Calculated properties

crystal  symmetry  system  functional  calculated band gap [eV]
Ag3GeS4  Pmn21  -  HSE06  0.0
Cs3PSeS2  Cm  Cm order with 67% unlike pairs  HSE06  3.2